Simulation summary

Q: What does r2SCAN+U give for orthorhombic Li3VO4 (space group Pmn21)?
A: The magnetization M is 0.0 μB per atom.

Task: estimate the r²SCAN result for a (100) slab of B1 ScSb.
Answer: surface energy 0.6 J/m2

Q: What does r2SCAN, an upper bound give for Sr3WO6 (space group Cc)?
A: The E_nonpolar − E_polar is 1.2 meV/atom and the energy barrier for polarization reversal is 18.8 meV/atom.

Task: estimate the r2SCAN+U+rVV10 result for a (100) slab of monoclinic CuCr2O7 (space group C2/c).
Answer: E_vac − E_VBM 8.5 eV

Q: What does r2SCAN+rVV10 give for CsThCuPo3 (space group Cmcm)?
A: The volumetric mass density is 7.69 g/cm³, the energy above the lowest-energy combination of other phases is 10 meV/atom and the atomization energy per atom is 4.01 eV per atom.

Task: estimate the r2SCAN+rVV10 result for the (001) surface of Hg2SnS4 (space group I-4).
Answer: surface energy 0.4 J/m2

Task: estimate the r²SCAN result for tetragonal TiTaReAg (space group P4/nmm).
Answer: bulk modulus B_0 192 GPa

Task: estimate the r²SCAN result for Sr2LaTaO6 (space group Pc).
Answer: bulk modulus B_0 126 GPa

Q: What does r²SCAN give for orthorhombic Ni8PdPt3Ir4O32 (space group Pmm2) (remark: the magnetic order is undecided)?
A: The magnetization M is 0.2 μB per atom.

Task: estimate the r²SCAN result for triclinic Mo7Se8 (space group P-1).
Answer: bulk modulus B_0 55 GPa

Task: estimate the r2SCAN+rVV10 result for tetragonal Ga2Te3 (space group I-42d).
Answer: magnetization M 0.0 μB per atom

Q: What does HSE give for CsTh2I5 (space group P-1)?
A: The calculated E_g is 0.7 eV.